First-principles data

Task: estimate the r2SCAN meta-GGA result for Zn4P6N12Se [I-43m].
Answer: specific heat capacity at constant volume cV (T = 298 K) 0.495 J g⁻¹ K⁻¹

Task: estimate the r2SCAN+U result for alpha-SrCr2O4.
Answer: specific heat capacity at constant volume cV (T = 298 K) 0.513 J g⁻¹ K⁻¹

Task: estimate the r2SCAN meta-GGA result for lanthanum pyrosilicate [P21/c].
Answer: specific heat capacity at constant volume cV (T = 298 K) 0.436 J g⁻¹ K⁻¹

Task: estimate the r2SCAN meta-GGA result for strontium orthogermanate [P21/c].
Answer: specific heat capacity at constant volume cV (T = 298 K) 0.449 J g⁻¹ K⁻¹

Task: estimate the r2SCAN+U result for wolframite-type manganese(II) molybdate.
Answer: specific heat capacity at constant volume cV (T = 298 K) 0.524 J g⁻¹ K⁻¹

Q: What does r2SCAN meta-GGA give for Ba3Zn3(TeO6)(PO4)2 [P321]?
A: The specific heat capacity at constant volume cV (T = 298 K) is 0.412 J g⁻¹ K⁻¹.

Task: estimate the r2SCAN meta-GGA result for Cr4Se3S3 [R3].
Answer: specific heat capacity at constant volume cV (T = 298 K) 0.417 J g⁻¹ K⁻¹

Task: estimate the r2SCAN+rVV10 result for PbFCl-type barium fluoride iodide.
Answer: specific heat capacity at constant volume cV (T = 298 K) 0.254 J g⁻¹ K⁻¹

Q: What does r2SCAN+rVV10 give for CsYZnTe3 [Cmcm]?
A: The specific heat capacity at constant volume cV (T = 298 K) is 0.218 J g⁻¹ K⁻¹.

Q: What does r2SCAN+rVV10 give for CsBaPS4 [Pnma]?
A: The specific heat capacity at constant volume cV (T = 298 K) is 0.361 J g⁻¹ K⁻¹.

Q: What does r2SCAN+U give for AgNi(SO4)2 [P-1]?
A: The specific heat capacity at constant volume cV (T = 298 K) is 0.554 J g⁻¹ K⁻¹.

Task: estimate the r2SCAN meta-GGA result for AgHfO(PO4) [C2/c].
Answer: specific heat capacity at constant volume cV (T = 298 K) 0.358 J g⁻¹ K⁻¹

Q: What does r2SCAN meta-GGA give for rubidium tetrafluoroaluminate [Pmmn]?
A: The specific heat capacity at constant volume cV (T = 298 K) is 0.643 J g⁻¹ K⁻¹.

Q: What does r2SCAN meta-GGA give for K4Na2TeO6 [P21/c]?
A: The specific heat capacity at constant volume cV (T = 298 K) is 0.640 J g⁻¹ K⁻¹.

Task: estimate the r2SCAN+rVV10 result for CuSe2O5 [C2/c].
Answer: specific heat capacity at constant volume cV (T = 298 K) 0.503 J g⁻¹ K⁻¹

Q: What does r2SCAN meta-GGA give for TlBF4 [Pnma]?
A: The specific heat capacity at constant volume cV (T = 298 K) is 0.376 J g⁻¹ K⁻¹.

Task: estimate the r2SCAN meta-GGA result for Hf7TiO16 [P1].
Answer: specific heat capacity at constant volume cV (T = 298 K) 0.290 J g⁻¹ K⁻¹

Task: estimate the r2SCAN meta-GGA result for Y2CuInS4 [Cmcm].
Answer: specific heat capacity at constant volume cV (T = 298 K) 0.385 J g⁻¹ K⁻¹

Q: What does r2SCAN meta-GGA give for Nb2Ir2InSb [I-42d]?
A: The specific heat capacity at constant volume cV (T = 298 K) is 0.175 J g⁻¹ K⁻¹.

Task: estimate the r2SCAN+rVV10 result for Zn3BeTe4 [I-42m].
Answer: specific heat capacity at constant volume cV (T = 298 K) 0.260 J g⁻¹ K⁻¹

Task: estimate the r2SCAN meta-GGA result for La5O2NS4 [C2/m].
Answer: specific heat capacity at constant volume cV (T = 298 K) 0.311 J g⁻¹ K⁻¹

Q: What does r2SCAN meta-GGA give for K2NiF4-type dipotassium tetrafluorozincate?
A: The specific heat capacity at constant volume cV (T = 298 K) is 0.723 J g⁻¹ K⁻¹.

Task: estimate the r2SCAN+rVV10 result for Sr2ZnBiAs [P21/m].
Answer: specific heat capacity at constant volume cV (T = 298 K) 0.231 J g⁻¹ K⁻¹

Task: estimate the r2SCAN meta-GGA result for Ca2Pd3O8 [R-3m].
Answer: specific heat capacity at constant volume cV (T = 298 K) 0.456 J g⁻¹ K⁻¹